{"compound": "tetragonal NbWCr2N2", "space_group": "P4/nmm", "system": "biaxial ε∥ = -1.5%, (100) plane", "method": "MACE-MPA-0 (machine-learned potential)", "strain energy [meV per atom]": 6.505, "half-trace of the in-plane stress tensor (compression negative) [GPa]": -6.451}
{"compound": "rhombohedral Ti3Mo3Co7", "space_group": "R3m", "system": "biaxial ε∥ = -0.75%, (11-20) plane", "method": "EAM (force field)", "strain energy [meV per atom]": 1.362, "half-trace of the in-plane stress tensor (compression negative) [GPa]": -2.163}
{"compound": "layered Li2MnO3", "space_group": "C2/m", "system": "+0.8% [010] uniaxial strain", "method": "CHGNet 0.3.0 (machine-learned potential)", "strain energy [meV per atom]": 0.263, "uniaxial normal stress (compression negative) [GPa]": 1.177}
{"compound": "Ca2H3PO6", "space_group": "P-62m", "system": "+2.4% uniaxial strain along [0001]", "method": "DFT (PBEsol)", "strain energy [meV per atom]": 1.557, "uniaxial normal stress (compression negative) [GPa]": 2.359}
{"compound": "monoclinic InAlS3", "space_group": "Cm", "system": "-3% [010] uniaxial strain", "method": "CHGNet 0.3.0+D3(BJ) (machine-learned potential)", "strain energy [meV per atom]": 3.268, "uniaxial normal stress (compression negative) [GPa]": -1.997}
{"compound": "2H-tungsten diselenide", "system": "biaxial ε∥ = -2.25%, (0001) plane", "method": "r2SCAN+rVV10", "strain energy [meV per atom]": 16.67, "half-trace of the in-plane stress tensor (compression negative) [GPa]": -5.856}
{"compound": "monoclinic ordered Ge0.875Si0.125", "space_group": "C2/m", "system": "biaxial ε∥ = +0.5%, (001) plane", "method": "Tersoff (force field)", "strain energy [meV per atom]": 0.624, "half-trace of the in-plane stress tensor (compression negative) [GPa]": 0.889}
{"compound": "rhombohedral ordered In0.5Ga0.5P0.5As0.5", "space_group": "R3m", "system": "biaxial ε∥ = -0.75%, (0001) plane", "method": "GFN1-xTB (tight binding)", "strain energy [meV per atom]": 0.998, "half-trace of the in-plane stress tensor (compression negative) [GPa]": -0.882}
{"compound": "WMoS4", "system": "sheet, +4% biaxial strain in its plane", "method": "GFN1-xTB (tight binding)", "strain energy [meV per atom]": 34.61, "mean in-plane 2D stress (positive = tensile) [N/m]": 4.245}
{"compound": "B2PN", "system": "2D form, in-plane strain: +1.5%, biaxial", "method": "DFT (PBEsol)", "strain energy [meV per atom]": 11.60, "mean in-plane 2D stress (positive = tensile) [N/m]": 3.425}
{"compound": "tetragonal ordered Ge0.75Si0.25", "space_group": "P-4m2", "system": "-1.5% [100] uniaxial strain", "method": "DFT (PBE)", "strain energy [meV per atom]": 2.136, "uniaxial normal stress (compression negative) [GPa]": -1.984}
{"compound": "wurtzite indium antimonide", "system": "biaxial ε∥ = +3%, (11-20) plane", "method": "PET-OMat-S (machine-learned potential)", "strain energy [meV per atom]": 13.94, "half-trace of the in-plane stress tensor (compression negative) [GPa]": 1.926}
{"compound": "monoclinic ordered Mg0.5Zn0.5Se0.25Te0.75", "space_group": "Pm", "system": "biaxial ε∥ = +2%, (001) plane", "method": "MACE-MPA-0 (machine-learned potential)", "strain energy [meV per atom]": 5.870, "half-trace of the in-plane stress tensor (compression negative) [GPa]": 1.500}
{"compound": "Na2TaNbO6", "space_group": "R-3", "system": "-3% uniaxial strain along [0001]", "method": "DFT (PBE)", "strain energy [meV per atom]": 7.644, "uniaxial normal stress (compression negative) [GPa]": -6.369}
{"compound": "MoSSe", "system": "2D form, in-plane strain: +2%, biaxial", "method": "Stillinger-Weber (force field)", "strain energy [meV per atom]": 9.016, "mean in-plane 2D stress (positive = tensile) [N/m]": 2.300}
{"compound": "W3MoGeSi7", "space_group": "I4mm", "system": "+1.5% biaxial strain in the (110) plane", "method": "SevenNet-0 (machine-learned potential)", "strain energy [meV per atom]": 5.361, "half-trace of the in-plane stress tensor (compression negative) [GPa]": 4.068}
{"compound": "monoclinic sodium hexafluoroscandate (Na3ScF6)", "space_group": "P21/c", "system": "(001) in-plane biaxial strain of +2%, no out-of-plane cell relaxation", "method": "PET-OMat-S (machine-learned potential)", "strain energy [meV per atom]": 3.364, "half-trace of the in-plane stress tensor (compression negative) [GPa]": 1.853}
{"compound": "TiGeSiO6", "space_group": "P2", "system": "-3% biaxial strain in the (001) plane, other dimensions held", "method": "rigid-ion Morse (force field)", "strain energy [meV per atom]": 24.53, "half-trace of the in-plane stress tensor (compression negative) [GPa]": -8.260}
{"compound": "bridgmanite (magnesium metasilicate)", "space_group": "Pnma", "system": "+1.5% [100] uniaxial strain, lateral dimensions fixed", "method": "PET-MAD-S 1.6 (machine-learned potential)", "strain energy [meV per atom]": 2.941, "uniaxial normal stress (compression negative) [GPa]": 7.569}
{"compound": "Co3Pt2Si10", "space_group": "I4/mmm", "system": "-0.5% biaxial strain in the (100) plane", "method": "PET-OMat-S (machine-learned potential)", "strain energy [meV per atom]": 0.576, "half-trace of the in-plane stress tensor (compression negative) [GPa]": -1.279}
{"compound": "cubic ordered Mn3Al0.5Ga0.5C", "space_group": "Fm-3m", "system": "+1.6% [111] uniaxial strain, lateral dimensions fixed", "method": "CHGNet 0.3.0 (machine-learned potential)", "strain energy [meV per atom]": 1.344, "uniaxial normal stress (compression negative) [GPa]": 2.369}
{"compound": "trigonal ordered Si0.5Ge0.5", "space_group": "P3m1", "system": "+1.5% [0001] uniaxial strain", "method": "PET-OMat-S (machine-learned potential)", "strain energy [meV per atom]": 2.424, "uniaxial normal stress (compression negative) [GPa]": 2.320}
{"compound": "tetragonal cesium monosilicide (CsSi)", "space_group": "I41/acd", "system": "(100) in-plane biaxial strain of +2.25%, no out-of-plane cell relaxation", "method": "MACE-MPA-0 (machine-learned potential)", "strain energy [meV per atom]": 3.939, "half-trace of the in-plane stress tensor (compression negative) [GPa]": 0.689}
{"compound": "trigonal ordered Sn0.75Ge0.25S0.5Se1.5", "space_group": "P-3m1", "system": "biaxial ε∥ = +1.6%, (0001) plane", "method": "DFT-LDA", "strain energy [meV per atom]": 3.896, "half-trace of the in-plane stress tensor (compression negative) [GPa]": 1.668}
{"compound": "dhcp aluminum", "space_group": "P63/mmc", "system": "applied [1-100]–[11-20] shear of +1.5%", "method": "PET-MAD-S 1.6 (machine-learned potential)", "strain energy [meV per atom]": 0.351, "shear stress component [GPa]": 0.498}
{"compound": "orthorhombic Pt2Pd4GeSi2", "space_group": "Amm2", "system": "-0.8% [001] uniaxial strain", "method": "SevenNet-l3i5 (machine-learned potential)", "strain energy [meV per atom]": 0.219, "uniaxial normal stress (compression negative) [GPa]": -0.581}
{"compound": "2H-aluminum nitride", "system": "biaxial ε∥ = -4.5%, (11-20) plane", "method": "MEAM (force field)", "strain energy [meV per atom]": 22.30, "half-trace of the in-plane stress tensor (compression negative) [GPa]": -7.171}
{"compound": "monoclinic HfNbIr2O8", "space_group": "C2/m", "system": "+2% [001] uniaxial strain", "method": "SevenNet-0 (machine-learned potential)", "strain energy [meV per atom]": 1.015, "uniaxial normal stress (compression negative) [GPa]": 1.400}
{"compound": "tetragonal HfAgGa2", "space_group": "P4/mmm", "system": "biaxial ε∥ = +1.5%, (001) plane", "method": "SevenNet-0 (machine-learned potential)", "strain energy [meV per atom]": 2.230, "half-trace of the in-plane stress tensor (compression negative) [GPa]": 1.299}
{"compound": "orthorhombic TiGeSi", "space_group": "F222", "system": "-1.5% [001] uniaxial strain", "method": "DFT (PBE)", "remark": "doubtful", "strain energy [meV per atom]": 3.763}
{"compound": "rhombohedral ordered In0.75Al0.25P0.5Sb0.5", "space_group": "R3m", "system": "+0.5% [11-20] uniaxial strain", "method": "DFT (PBE)", "strain energy [meV per atom]": 0.080, "uniaxial normal stress (compression negative) [GPa]": 0.236}
{"compound": "corundum-type Mg4Ta2O9", "space_group": "P-3c1", "system": "biaxial ε∥ = -1.5%, (11-20) plane", "method": "DFT (r2SCAN)", "strain energy [meV per atom]": 5.050, "half-trace of the in-plane stress tensor (compression negative) [GPa]": -4.932}